First-principles data

Ag2TiV2Se6 (C2/m) | r2SCAN + spin-orbit coupling | magnetic anisotropy energy density: 0.075 MJ/m³ | magnetocrystalline anisotropy energy: 0.054 meV per magnetic atom | μ₀H_K: 0.94 T
Sr3Fe2TiO9 (P-3m1) | DFT-r2SCAN | Curie point temperature: 291 K
monoclinic AlGa3N4(010) [wurtzite (11-20)] on a trigonal GeO2(10-10) substrate | r2SCAN+rVV10 | W_sep: 2.34 J/m^2 | interface dipole (ID): -1.87 eV
collinsite (Ca2Mg(PO4)2·2H2O), Ca antisite on the Mg site, in the growth that favours it most | r2SCAN with HSE06 band edges | energy of formation for net charge 0 with the electron chemical potential at the VBM: 0.75 eV
NiPt5Sb (P4/mmm) | DFT-r2SCAN | principal component of the electric field gradient at the nickel site: -3.68 ×10²¹ V/m² | EFG asymmetry parameter η at the Ni site: 0.47 | abs(C_Q) for Ni: 14.4 MHz | maximum nickel nuclear quadrupole resonance (NQR) frequency: 7.47 MHz
Bi4V2O11 (P-1), Sn incorporated on the Bi sublattice, site 2i at 0.26 0.09 0.35, in the growth that favours it most | r2SCAN with HSE06 band edges (remark: further charges may be stable) | defect formation energy E^f for a mid-gap Fermi level: 0.84 eV
Bi4Ge3O12 (bismuth germanate) (I-43d), Sb incorporated on the Ge sublattice, in the growth that favours it most | r2SCAN with HSE06 band edges | energy of formation for net charge +1 with the electron chemical potential at the VBM: -1.12 eV | energy of formation for net charge 0 with the electron chemical potential at the VBM: 1.94 eV | energy of formation for net charge -1 with the electron chemical potential at the VBM: 4.11 eV
Ba5Pt2O9 (P321), K incorporated on the Ba sublattice, site 2d at 1/3 2/3 0.25, in the growth that favours it most | r2SCAN with HSE06 band edges (remark: further charges may be stable) | defect formation energy E^f for a mid-gap Fermi level: -0.99 eV
tetragonal NbAs(001) on a cubic ZnSe(100) substrate | r2SCAN+rVV10 (remark: this method failed a lab check: work of separation) | W_sep: 0.40 J/m^2
pyrochlore lanthanum hafnate (Fd-3m), Nb incorporated on the Hf sublattice | DD-RSH-CAM | (2-/3-) defect level below the bottom of the conduction band: 1.28 eV
Cr8Co (I4/mmm) | r2SCAN + spin-orbit coupling | μ_orb of Co (spins ∥ c): 0.024 Bohr magnetons | m_orb(Co) for M ∥ a: 0.022 Bohr magnetons
Ba2SrBN3 (P4/mmm), holes | HSE06 + spin-orbit coupling | Seebeck coefficient at 900 K and a carrier concentration of 1e+18 cm⁻³: 791 μV/K | Seebeck coefficient at 900 K and a carrier concentration of 1e+19 cm⁻³: 593 μV/K | Seebeck coefficient at 900 K and a carrier concentration of 1e+20 cm⁻³: 395 μV/K | Seebeck coefficient at 900 K and a carrier concentration of 1e+21 cm⁻³: 205 μV/K